Calculated properties

[r2SCAN meta-GGA] amorphous ternary oxide containing gallium and zinc in a mole ratio of 2 to 1, O atom (bonded to 3 Ga at 1.84 to 1.90 Å), quenched structure 8, no defects (remark: such values missed their lab check; a learned potential made the glass): quadrupole coupling C_Q of ¹⁷O = 4.34 MHz, field-gradient asymmetry η = 0.53
[LAK on r²SCAN geometries] amorphous 2:3:1 indium-gallium-zinc oxide, O atom (bonded to 2 In, 1 Ga and 1 Zn; 3.77 Å from the defect) at interstitial H (charge -1; as H on metal; nearest metals Ga at 1.7 Å, In at 2.2 Å, Ga at 2.8 Å, Zn at 2.9 Å and In at 3.0 Å) (remark: such values missed their lab check; a learned potential made the glass; usually not the lowest form at this charge; includes a lasting rearrangement of the glass): quadrupole coupling C_Q of ¹⁷O = -2.33 MHz
[LAK on r²SCAN geometries] amorphous ternary oxide containing indium and gallium in a mole ratio of 1 to 5, O atom (bonded to 2 In and 1 Ga; 2.52 Å from the defect) at interstitial H (charge +1; as a hydroxyl; nearest metals Ga at 2.4 Å, In at 2.6 Å, Ga at 2.7 Å, Ga at 2.9 Å and Ga at 3.0 Å) (remark: such values missed their lab check; a learned potential made the glass): quadrupole coupling C_Q of ¹⁷O = 4.40 MHz
[r2SCAN meta-GGA] amorphous In-Ga-Zn oxide (In:Ga:Zn = 3:2:1), O atom (bonded to 3 In and 1 Ga; 2.55 Å from the defect) at interstitial H (charge +1; as a hydroxyl; nearest metals Ga at 2.4 Å, Zn at 2.4 Å, Zn at 2.6 Å, In at 2.6 Å and In at 2.7 Å) (remark: such values missed their lab check; a learned potential made the glass; the sign means little, as η is near 1): quadrupole coupling C_Q of ¹⁷O = 3.46 MHz, field-gradient asymmetry η = 0.93